Hf0.5Zr0.5O2 in the polar orthorhombic Pca2_1 structure with Al replacing 6.25% and Ga replacing 6.25% of the cations, charge-balanced by vacancies on 3.12% of the O sites (zero external stress, single Hf14Zr14Al2Ga2O62 SQS cell, lowest-lying free (unconstrained) switching path found, 32-f.u. cell) was studied in DFT-r2SCAN (remark: not checked against measurements; the polar phase is strongly distorted), where its switching barrier equals 81.5 meV per formula unit.
Within DFT-PBEsol, wurtzite AlN containing 8.33 at.% gadolinium relative to total cations ((0001) layer, +1% biaxial strain, one quasi-random Al44Gd4N48 structure, lowest polarization-inversion path found with no constraint on the path, 48 formula units) (remark: not checked against measurements) is found to have a switching barrier of 67.2 meV per formula unit.
Hf0.5Zr0.5O2:Dy (Pca2₁, 12.5% cation-site substitution, 3.12% of O sites vacant for charge balance) (unstressed, one Hf14Zr14Dy4O62 SQS, uniform polarization inversion, SA-type oxygen displacement across the cation planes, Pbcm structure on the path) was studied in DFT-PBEsol (remark: not checked against measurements), where its switching barrier equals 163.2 meV per formula unit, its energy of the reversed state relative to the start, with the dopants left in place equals 21.9 meV per formula unit and its spontaneous polarization (half the charge switched along c) equals 70.1 μC/cm².
Ge-doped wurtzite Al0.75Sc0.25N with Ge on 18.8% of cation sites and charge-compensating vacancies on 6.25% of cation sites (zero external stress, single Al24Sc12Ge9N48 SQS cell, lowest-lying free (unconstrained) switching path found, 48-f.u. cell) was studied in DFT-r2SCAN (remark: not checked against measurements), where its switching barrier equals 50.0 meV per formula unit.
Within HSE06 on r2SCAN+rVV10 geometries, wurtzite GaN containing 16.7 at.% boron relative to total cations ((0001) layer, +3% biaxial strain, one quasi-random Ga40B8N48 structure, lowest polarization-inversion path found with no constraint on the path, 48 formula units) (remark: not checked against measurements) is found to have a switching barrier of 90.5 meV per formula unit.
Ti-substituted Pca2₁ ZrO2, 6.25% of cation sites (biaxially strained (-2%) (001) film, single Zr30Ti2O64 SQS, coherent polarization reversal by exchange of the polar and nonpolar spacer layers) was studied in DFT-r2SCAN (remark: not checked against measurements), where its switching barrier equals 44.7 meV per formula unit, its energy of the reversed state relative to the start, with the dopants left in place equals 0.0 meV per formula unit and its spontaneous polarization (half the charge switched along c) equals 59.1 μC/cm².
Within DFT (LDA), wurtzite GaN containing 25 at.% ytterbium relative to total cations (fully relaxed, one Ga36Yb12N48 SQS, uniform switching through the layered hexagonal (P6_3/mmc) structure) (remark: not checked against measurements) is found to have a switching barrier of 285.2 meV per formula unit, an energy of the reversed state relative to the start, with the dopants left in place of 7.1 meV per formula unit and a spontaneous polarization (half the charge switched along c) of 118.1 μC/cm².
Within r2SCAN+rVV10, HfO2:Ca (Pca2₁, 3.12% cation-site substitution, 1.56% of O sites vacant for charge balance) ((111) layer, -2% biaxial strain, one quasi-random Hf31CaO63 structure, lowest polarization-inversion path found with no constraint on the path, 32 formula units) (remark: not checked against measurements) is found to have a switching barrier of 29.3 meV per formula unit.